First-principles data

optB88-vdW predicts that a (110) slab of Hf2RhZn (approximately 9 Å thick) has a work function φ of 4.48 eV.

DFT-PBEsol predicts that the (110) surface plane of LiGaSi (space group F-43m) (film thickness 22.6 Å) (remark: doubtful) has a work function φ of 4.11 eV.

r2SCAN+SOC predicts that the (11-20) surface plane of Ta3NbC2N2 (space group P-6m2) (film thickness 6.0 Å) has a work function φ of 4.37 eV.

DFT-HSE06 gives the (110) surface plane of Pt4NiCu5 (space group C2/m) (film thickness 10.9 Å) (remark: doubtful) a work function φ of 4.87 eV.

DFT-PBEsol gives the (11-20) surface of CaPtZn2 (space group R3m) (8.7 Å film) a work function φ of 3.71 eV.

DFT-HSE06 predicts that a (110) slab of Rh4Pt5 (thickness ≈ 12 Å, indexed as {100} in the underlying cubic cell, Pd substituted for the outermost Pt) has a work function φ of 5.07 eV.

DFT-r2SCAN gives the (101) surface plane of PuTe2 (space group P4/nmm) (film thickness 7.8 Å) a work function φ of 4.92 eV.

SG4 gives the (101) surface plane of Y3CuZn2 (space group P4/mmm) (film thickness 13.2 Å) a work function φ of 3.41 eV.

DFT (LDA) gives the (001) surface plane of Co2PdNi6 (space group C2/m) (film thickness 7.1 Å) a work function φ of 4.35 eV.

DFT (LDA) gives the (010) surface plane of SnSi6C (space group Cm) (film thickness 9.1 Å) a work function φ of 4.83 eV.

DFT (LDA) gives the (101) surface of Pd5Ag (space group P4/mmm) (10.7 Å film) a work function φ of 5.20 eV.

DFT-PBEsol predicts that the (11-20) surface plane of Cr4ZnC2P (space group P-6m2) (film thickness 4.3 Å) has a work function φ of 4.52 eV.

DFT-r2SCAN gives the (11-20) surface plane of Ti2NAs (space group R3m) (film thickness 9.4 Å) a work function φ of 4.22 eV.

TASK gives the (101) surface of Ag7Cu3 (space group P4/mmm) (8.5 Å film) a work function φ of 3.70 eV.

r2SCAN+SOC predicts that the (100) surface plane of Ti2Mo3Si4 (space group P21/c) (film thickness 12.3 Å) has a work function φ of 4.74 eV.

DFT-r2SCAN predicts that the (001) surface plane of Sc5Rh6Ga (space group Immm) (film thickness 13.3 Å) has a work function φ of 4.04 eV.